amorphous MoO3, OH coverage 4.1 nm⁻² (native MoOx model), reaction Hf(OiPr)4 → Hf(OiPr)3* + OiPr* (Hf(OiPr)4 = tetraisopropoxohafnium), surface cell area 1.46 nm²
functional: r2SCAN+rVV10
remark: this method missed its lab check on barriers; from a constrained structure, not a true saddle; one patch of a glass that a learned potential made
transition-state level, with the zero of energy at the separated reactants: -1.68 eV

non-crystalline Al2O3 with 7.2 surface OH groups per square nanometer, reaction [C6H13S]* + Mo(CO)6 → [C6H13S]Mo(CO)5* + CO at a full inhibitor layer of hexanethiol (bound by HexSH + OH* → C6H13S* + H2O; 4.5 per nm²), surface cell area 1.11 nm²
functional: ωB97M-V//r2SCAN+rVV10
remark: not checked against measurements; from a constrained structure, not a true saddle; one patch of a glass that a learned potential made; the slab has a lower form
transition-state level, with the zero of energy at the separated reactants: 2.65 eV
barrier height measured from the adsorbed state: 3.12 eV